Computed values

Task: estimate the r²SCAN result for a random mixed crystal of Zr5Si0.75Pt2.25 (space group P63/mcm, No. 193).
Answer: mean nearest neighbour distances (Zr–Si) 2.86 Å, mean nearest neighbour distances (Zr–Pt) 2.90 Å, mean nearest neighbour distances (Si–Si) 3.33 Å, mean nearest neighbour distances (Si–Pt) 3.39 Å and mean nearest neighbour distances (Pt–Pt) 3.15 Å